Computed values

r2SCAN run on IrMgSrZn (space group R3m, rhombohedral) finished: principal EFG component Vzz at the Ir site = 12.3 ×10²¹ V/m², asymmetry parameter of the electric field gradient at Ir = 0.00, absolute value of eQV_zz/h at the iridium nucleus = 243 MHz, highest zero-field quadrupole resonance frequency of the Ir nuclei = 121 MHz
r2SCAN run on AuGa4Y2Zn3 (space group P-4m2, tetragonal) finished: principal EFG component Vzz at the Au site = -10.2 ×10²¹ V/m², asymmetry parameter of the electric field gradient at Au = 0.00, absolute value of eQV_zz/h at the gold nucleus = 135 MHz, highest zero-field quadrupole resonance frequency of the Au nuclei = 67.4 MHz
r²SCAN+rVV10 run on Ba3Pt (space group Cmcm, orthorhombic) finished: principal EFG component Vzz at the Pt site = -24.1 ×10²¹ V/m², asymmetry parameter of the electric field gradient at Pt = 0.41
r2SCAN run on BF4HgNa (space group C2/m, monoclinic) finished: principal EFG component Vzz at the Hg site = -13.0 ×10²¹ V/m², asymmetry parameter of the electric field gradient at Hg = 0.14
r2SCAN run on In7LaPt2 (space group I4/mmm, tetragonal) finished: principal EFG component Vzz at the Pt site = -3.15 ×10²¹ V/m², asymmetry parameter of the electric field gradient at Pt = 0.00
r2SCAN run on Au2Ca3P4Zn2 (space group P-3m1, trigonal) finished: principal EFG component Vzz at the Au site = 57.3 ×10²¹ V/m², asymmetry parameter of the electric field gradient at Au = 0.00, absolute value of eQV_zz/h at the gold nucleus = 757 MHz, highest zero-field quadrupole resonance frequency of the Au nuclei = 379 MHz
r2SCAN run on BLa2MnPt6 (space group R-3m, rhombohedral) finished: principal EFG component Vzz at the Pt site = -23.6 ×10²¹ V/m², asymmetry parameter of the electric field gradient at Pt = 0.27
r2SCAN run on IrPd2Rh (space group R3m, rhombohedral) finished: principal EFG component Vzz at the Ir site = 6.93 ×10²¹ V/m², asymmetry parameter of the electric field gradient at Ir = 0.00, absolute value of eQV_zz/h at the iridium nucleus = 137 MHz, highest zero-field quadrupole resonance frequency of the Ir nuclei = 68.3 MHz
r2SCAN run on ErAu2 (space group I4/mmm) finished: principal EFG component Vzz at the Au site = -12.6 ×10²¹ V/m², asymmetry parameter of the electric field gradient at Au = 0.00, absolute value of eQV_zz/h at the gold nucleus = 167 MHz, highest zero-field quadrupole resonance frequency of the Au nuclei = 83.4 MHz
r2SCAN run on LaPt3Al2 (space group P6/mmm) finished: principal EFG component Vzz at the Pt site = 5.91 ×10²¹ V/m², asymmetry parameter of the electric field gradient at Pt = 0.69
r2SCAN run on Au2Mg2Sr (space group P4/mmm, tetragonal) finished: principal EFG component Vzz at the Au site = -16.5 ×10²¹ V/m², asymmetry parameter of the electric field gradient at Au = 0.00, absolute value of eQV_zz/h at the gold nucleus = 218 MHz, highest zero-field quadrupole resonance frequency of the Au nuclei = 109 MHz
r2SCAN run on Y3Rh2AuZn3 (space group P-62m) finished: principal EFG component Vzz at the Au site = 13.0 ×10²¹ V/m², asymmetry parameter of the electric field gradient at Au = 0.00
r2SCAN run on IrMn2Ni (space group I-4m2, tetragonal) finished: principal EFG component Vzz at the Ir site = -5.03 ×10²¹ V/m², asymmetry parameter of the electric field gradient at Ir = 0.43
r2SCAN run on Cu3Ir3S8 (space group R-3m, rhombohedral) finished: principal EFG component Vzz at the Ir site = -13.4 ×10²¹ V/m², asymmetry parameter of the electric field gradient at Ir = 0.19, absolute value of eQV_zz/h at the iridium nucleus = 264 MHz, highest zero-field quadrupole resonance frequency of the Ir nuclei = 133 MHz
r2SCAN run on AcPtSn2 (space group Cmcm, orthorhombic) finished: principal EFG component Vzz at the Pt site = -3.00 ×10²¹ V/m², asymmetry parameter of the electric field gradient at Pt = 0.40
r2SCAN run on Cu5Au2Zn (space group I4/mmm) finished: principal EFG component Vzz at the Au site = -1.39 ×10²¹ V/m², asymmetry parameter of the electric field gradient at Au = 0.00, absolute value of eQV_zz/h at the gold nucleus = 18.3 MHz, highest zero-field quadrupole resonance frequency of the Au nuclei = 9.16 MHz
r2SCAN run on IrNiW2 (space group Pmm2, orthorhombic) finished: principal EFG component Vzz at the Ir site = -6.09 ×10²¹ V/m², asymmetry parameter of the electric field gradient at Ir = 0.15, absolute value of eQV_zz/h at the iridium nucleus = 120 MHz, highest zero-field quadrupole resonance frequency of the Ir nuclei = 60.3 MHz
r2SCAN run on Ca8Ir2Pd (space group Cm) finished: principal EFG component Vzz at the Ir site = -10.8 ×10²¹ V/m², asymmetry parameter of the electric field gradient at Ir = 0.20, absolute value of eQV_zz/h at the iridium nucleus = 212 MHz, highest zero-field quadrupole resonance frequency of the Ir nuclei = 107 MHz
r2SCAN run on CaIrZn11 (space group C2/m) finished: principal EFG component Vzz at the Ir site = -1.73 ×10²¹ V/m², asymmetry parameter of the electric field gradient at Ir = 0.50
r²SCAN+rVV10 run on Cl7Hg2K3 (space group I4/mmm, tetragonal) finished: principal EFG component Vzz at the Hg site = -8.60 ×10²¹ V/m², asymmetry parameter of the electric field gradient at Hg = 0.00, absolute value of eQV_zz/h at the mercury nucleus = 80.4 MHz, highest zero-field quadrupole resonance frequency of the Hg nuclei = 40.2 MHz
r2SCAN run on Ba4In3Pt2 (space group C2/m, monoclinic) finished: principal EFG component Vzz at the Pt site = 22.0 ×10²¹ V/m², asymmetry parameter of the electric field gradient at Pt = 0.11
r2SCAN run on In2IrSr2 (space group C2/m, monoclinic) finished: principal EFG component Vzz at the Ir site = -12.8 ×10²¹ V/m², asymmetry parameter of the electric field gradient at Ir = 0.00, absolute value of eQV_zz/h at the iridium nucleus = 252 MHz, highest zero-field quadrupole resonance frequency of the Ir nuclei = 126 MHz
r²SCAN+rVV10 run on BaIrSiSr (space group R3m, rhombohedral) finished: principal EFG component Vzz at the Ir site = 22.4 ×10²¹ V/m², asymmetry parameter of the electric field gradient at Ir = 0.00, absolute value of eQV_zz/h at the iridium nucleus = 442 MHz, highest zero-field quadrupole resonance frequency of the Ir nuclei = 221 MHz
r2SCAN run on AuCu4La2Sn3 (space group P-4m2, tetragonal) finished: principal EFG component Vzz at the Au site = 19.8 ×10²¹ V/m², asymmetry parameter of the electric field gradient at Au = 0.00
r2SCAN run on Cu3Hf4Ir (space group Pmmm, orthorhombic) finished: principal EFG component Vzz at the Ir site = 12.1 ×10²¹ V/m², asymmetry parameter of the electric field gradient at Ir = 0.15, absolute value of eQV_zz/h at the iridium nucleus = 239 MHz, highest zero-field quadrupole resonance frequency of the Ir nuclei = 120 MHz
r2SCAN run on CuLa4Pd (space group P4/mcc, tetragonal) finished: principal EFG component Vzz at the Cu site = 0.18 ×10²¹ V/m², absolute value of eQV_zz/h at the copper nucleus = 0.981 MHz, highest zero-field quadrupole resonance frequency of the Cu nuclei = 0.490 MHz
r²SCAN+rVV10 run on Cs2HgS8U3 (space group Cm, monoclinic) finished: principal EFG component Vzz at the Hg site = -10.7 ×10²¹ V/m², asymmetry parameter of the electric field gradient at Hg = 0.73, absolute value of eQV_zz/h at the mercury nucleus = 100 MHz, highest zero-field quadrupole resonance frequency of the Hg nuclei = 54.3 MHz
r2SCAN run on AgPt2Zn6 (space group C2/m, monoclinic) finished: principal EFG component Vzz at the Pt site = -2.64 ×10²¹ V/m², asymmetry parameter of the electric field gradient at Pt = 0.91
r2SCAN run on IrTa2Ti (space group Ama2, orthorhombic) finished: principal EFG component Vzz at the Ir site = -4.07 ×10²¹ V/m², asymmetry parameter of the electric field gradient at Ir = 0.83
r2SCAN run on H2LaPtSn (space group P63/mmc, hexagonal) finished: principal EFG component Vzz at the Pt site = -11.9 ×10²¹ V/m², asymmetry parameter of the electric field gradient at Pt = 0.00
r2SCAN run on FeNiPtTi (space group Pmmm, orthorhombic) finished: principal EFG component Vzz at the Pt site = 6.99 ×10²¹ V/m², asymmetry parameter of the electric field gradient at Pt = 0.85
r2SCAN run on AuIn2Sc (space group P4/mmm, tetragonal) finished: principal EFG component Vzz at the Au site = 5.88 ×10²¹ V/m², asymmetry parameter of the electric field gradient at Au = 0.00